Q: What does RPBE//rev-vdW-DF2 give for CH3OH* → CH3* + OH* on Mo(110) precovered with 10.7 F atoms/nm² (periodic surface cell of 1.12 square nanometres) (remark: the layer rearranges into a lower form than its reference; the layer has a lower arrangement that the search missed; counts from the reactant's rearranged layer; the top may be too high, as its layer is in a higher form than the reactant's)?
A: The activation barrier relative to the adsorbed reactant is 1.26 eV.

Q: What does RPBE//rev-vdW-DF2 give for the reaction O2* → 2 O* on Rh(111) precovered with 6.0 CO per nm² (1.01 nm² cell)?
A: The activation barrier relative to the adsorbed reactant is 0.13 eV, the reverse activation energy relative to the separately adsorbed products is 2.27 eV and the transition-state destabilization relative to the clean surface, both energies referenced to the gas (positive = less stable) is 0.28 eV.